Simulation summary

formula  system  method  remark  EB(Zr 3d5/2) (adsorbate-free surface E_vac = 0, calibrated to one experimental line) [eV]
hydroxylated monoclinic ZrO2(-111), with 4.5 bridging OH per nm²  surface Zr atom (bonded to 6 O, and to O of the adsorbate; 1.2 Å below the adsorbate-free surface's top heavy atom) beside intact adsorbed AlMe2(OiPr), coverage 0.75 per nm²  PBEsol ΔSCF on r2SCAN+rVV10 geometries  its lab check passed, but had no case like this; its calibration, in a metal, may not carry over; a bond of the surface opens; less sure for a transition metal in a compound  185.96